Calculated properties

r2SCAN meta-GGA gives Ni segregated at the Σ3 (111)[1-10] symmetric tilt grain boundary in fcc Rh (areal solute density 1/0.75 nm⁻²) (remark: this method missed its lab check) an impurity segregation energy from substitutional solution in bulk rhodium, energetically most favourable site (negative if bound) of -0.05 eV.